{"formula": "ordered Sc0.5In0.5Co3N", "sg": "#123", "case": "(001) in-plane biaxial strain of -3%", "xc": "DFT (PBEsol)", "lattice constant a [Å]": 3.671, "lattice constant c [Å]": 7.775, "density [g/cm³]": 8.581, "mean distance to the nearest neighbour [Å]": 2.009, "shortest distance from Co to its first shell of neighbours [Å]": 1.836, "longest distance from Co to its first shell of neighbours [Å]": 1.964}
{"formula": "rutile titanium(IV) oxide", "case": "(001) in-plane biaxial strain of +1%", "xc": "DFT (PBEsol)", "lattice constant a [Å]": 4.640, "lattice constant c [Å]": 2.922, "density [g/cm³]": 4.216, "mean distance to the nearest neighbour [Å]": 1.942, "shortest distance from Ti to its first shell of neighbours [Å]": 1.942, "longest distance from Ti to its first shell of neighbours [Å]": 2.001, "lab value": "unstrained TiO2 (rutile, P42/mnm): a = 4.58 Å, density 4.23 g/cm³ (from specific gravity)"}
{"formula": "nickel", "case": "without spin polarization", "xc": "DFT (PBEsol)", "lattice constant a [Å]": 3.456, "density [g/cm³]": 9.444, "mean distance to the nearest neighbour [Å]": 2.444, "lab value": "Ni (Fm-3m): a = 3.524 Å (powder, standard reference value, from (222) reflection, X-ray diffraction); Ni (fcc, Fm-3m): density 8.9 g/cm³ (298 K)"}
{"formula": "ordered Mg0.25Zn0.75S", "sg": "#156", "case": "(0001) in-plane biaxial strain of +1%", "xc": "DFT (PBEsol)", "lattice constant a [Å]": 3.870, "lattice constant c [Å]": 12.51, "density [g/cm³]": 3.567, "mean distance to the nearest neighbour [Å]": 2.340, "shortest distance from S to its first shell of neighbours [Å]": 2.322, "longest distance from S to its first shell of neighbours [Å]": 2.457}
{"formula": "GePb", "sg": "#166", "xc": "rev-vdW-DF2", "lattice constant a [Å]": 3.475, "lattice constant c [Å]": 31.61, "density [g/cm³]": 8.435, "mean distance to the nearest neighbour [Å]": 2.732}
{"formula": "N4PSc5", "sg": "#12", "case": "-1.5% uniaxial strain parallel to [010]", "xc": "DFT (PBE)", "lattice constant a [Å]": 10.96, "lattice constant b [Å]": 3.193, "lattice constant c [Å]": 8.432, "density [g/cm³]": 4.000, "mean distance to the nearest neighbour [Å]": 2.238, "shortest distance from P to its first shell of neighbours [Å]": 2.544}
{"formula": "Ba2BiSbZn", "sg": "#46", "xc": "DFT (PBE)", "lattice constant a [Å]": 7.135, "lattice constant b [Å]": 14.43, "lattice constant c [Å]": 7.341, "density [g/cm³]": 5.894, "mean distance to the nearest neighbour [Å]": 3.070, "shortest distance from Bi to its first shell of neighbours [Å]": 2.887}
{"formula": "RbSrLaTeO6", "sg": "F-43m", "case": "-1.6% biaxial strain in the (111) plane", "xc": "DFT (PBE)", "remark": "doubtful: the cells may differ in a second way, such as a distortion that only some of them made, so their differences needn't come from the stated change", "lattice constant a [Å]": 8.658, "density [g/cm³]": 5.493, "mean distance to the nearest neighbour [Å]": 2.172, "shortest distance from O to its first shell of neighbours [Å]": 1.959, "longest distance from O to its first shell of neighbours [Å]": 1.965, "strain normal to the (111) plane [%]": 4.327}